At the r2SCAN+rVV10 level, the bismuth tungsten oxide Bi2WO6 [Aea2] shows a theoretical widest band gap in the vicinity of the Fermi level of 2.355 eV and a theoretical energy gap between occupied and unoccupied states of 2.355 eV.